DFT results

Q: What does PBEsol give for a free-standing 2D crystal of SnGeBi4Se4Te4 (remark: doubtful)?
A: The CBM depth below vacuum is 4.8 eV.

Task: estimate the PW91 result for a free-standing 2D crystal of Al2Cl5F.
Answer: CBM depth below vacuum 2.3 eV

Task: estimate the PBEsol result for the (11-20) surface of GaBN2 in R3m (7.2 Å film).
Answer: CBM depth below vacuum 3.4 eV

Task: estimate the r2SCAN result for the GaAlNAs (11-20) surface in R3m, rhombohedral (slab thickness = 7.1 Å).
Answer: CBM depth below vacuum 4.5 eV

Task: estimate the PBEsol result for the (11-20) surface of 2H-BaMnO3 in P63/mmc (5.8 Å film) (remark: not the ground state).
Answer: CBM depth below vacuum 3.5 eV

Task: estimate the HSEsol result for Fe substituting for Cr in a sheet of CrSiTe3 (1 in 6).
Answer: CBM depth below vacuum 4.6 eV

Q: What does PBEsol give for the CSi3 (11-20) surface in R3m, rhombohedral (slab thickness = 3.4 Å)?
A: The CBM depth below vacuum is 4.4 eV.

Task: estimate the PBE result for the hexagonal CdTe (11-20) surface (slab thickness = 4.7 Å).
Answer: CBM depth below vacuum 3.4 eV
Experiment gives CdTe (cubic, F-43m) an electron affinity of 4.28 eV.

Q: What does PBE+D3(BJ) give for a sheet of rhombohedral Sb2Se3 in R-3m (1 layer)?
A: The CBM depth below vacuum is 4.8 eV.
Experimentally, Sb2Se3 (Pnma) has an electron affinity of 4.15 eV.

Q: What does r2SCAN give for the (001) face of zabuyelite (Li2CO3) in C2/c, monoclinic (slab thickness = 11.2 Å)?
A: The CBM depth below vacuum is 0.7 eV.

Task: estimate the r2SCAN result for the (100) surface of Si3GeSn2 in Imm2 (8.2 Å film, hydrogen-capped).
Answer: CBM depth below vacuum 3.7 eV

Task: estimate the LDA result for the (11-20) surface of SnSi2CGe2 in P3m1 (3.8 Å film).
Answer: CBM depth below vacuum 4.5 eV

Task: estimate the HSE06@PBE result for the (100) face of tin silicide SnSi2 in I-4m2, tetragonal (4.1 Å layer with hydrogen surface passivation).
Answer: CBM depth below vacuum 3.2 eV

Task: estimate the r2SCAN result for the (11-20) face of sodium molybdenum oxide NaMoO2 in R-3m, rhombohedral (slab thickness = 5.7 Å).
Answer: CBM depth below vacuum 1.8 eV

Q: What does PBE+rVV10L give for the (11-20) surface of MgSnN2 in R3m (6.8 Å film)?
A: The CBM depth below vacuum is 4.7 eV.

Q: What does HSE06@PBE give for a free-standing 2D crystal of hafnium zirconium tin sulfide HfZrSn2S8 in Pm, monoclinic (number of layers: 1)?
A: The CBM depth below vacuum is 4.9 eV.

Task: estimate the r2SCAN result for the (010) surface of Al3AsSb2 in Imm2 (6.4 Å film).
Answer: CBM depth below vacuum 5.0 eV

Q: What does r2SCAN give for the (10-10) face of cadmium sulfide CdS in P63/mmc, hexagonal (slab thickness = 9.9 Å)?
A: The CBM depth below vacuum is 4.9 eV.
In experiments on CdS (P63mc), the electron affinity is 4.5 eV (n-type).

Q: What does r2SCAN+D3(BJ) give for the In4AlP2As3 (100) surface in I-4m2, tetragonal (slab thickness = 4.2 Å)?
A: The CBM depth below vacuum is 3.5 eV.

Q: What does r2SCAN+D3(BJ) give for a sheet of GeCrTe3 in R-3 (2 layers)?
A: The CBM depth below vacuum is 4.6 eV.

Task: estimate the PBEsol result for a Ta-on-Mo substitution (Ta_Mo) in a sheet of molybdenum oxide MoO3 (doped with 12.5% tantalum) (remark: doubtful).
Answer: CBM depth below vacuum 8.2 eV

Task: estimate the PBE result for the (010) surface of NaNO2 in Imm2 (8.1 Å film).
Answer: CBM depth below vacuum 4.4 eV

Q: What does PBEsol give for the antifluorite Li2O (111) surface (slab thickness = 16.0 Å)?
A: The CBM depth below vacuum is 1.0 eV.

Q: What does HSE06@PBE give for the (11-20) face of aluminum gallium phosphide AlGaP2 in P3m1, trigonal (slab thickness = 5.8 Å)?
A: The CBM depth below vacuum is 4.3 eV.

Task: estimate the PBEsol result for the Zn4S3Se (11-20) surface in P3m1, trigonal (slab thickness = 7.7 Å).
Answer: CBM depth below vacuum 3.5 eV

Task: estimate the PBE0@PBE result for the CuPt-ordered In2PAs (11-20) surface (slab thickness = 6.3 Å).
Answer: CBM depth below vacuum 4.1 eV

Q: What does PBE+D3(BJ) give for the CdZnSSe (11-20) surface in R3m, rhombohedral (slab thickness = 4.1 Å)?
A: The CBM depth below vacuum is 3.7 eV.

Task: estimate the LDA result for a free-standing 2D crystal of Mo2Se3Te in Cm, monoclinic (2 ML) (remark: doubtful).
Answer: CBM depth below vacuum 3.8 eV

Q: What does PBE give for the (001) face of magnesium carbide MgC2 in I4/mmm, tetragonal (slab thickness = 8.4 Å)?
A: The CBM depth below vacuum is 4.2 eV.

Task: estimate the PBE result for the (001) face of barium silver tin selenide BaAg2SnSe4 in I222, orthorhombic (slab thickness = 8.6 Å).
Answer: CBM depth below vacuum 4.2 eV

Q: What does r2SCAN+rVV10 give for the (100) surface of Cu3In2AlO6 in C2/m (15.2 Å film)?
A: The CBM depth below vacuum is 4.4 eV.

Task: estimate the PBE result for the neutral Te vacancy (V_Te) (site 5 of 6) in a sheet of Bi3SbTe6 (calculated in a cell of 20 atoms) (remark: doubtful).
Answer: CBM depth below vacuum 4.3 eV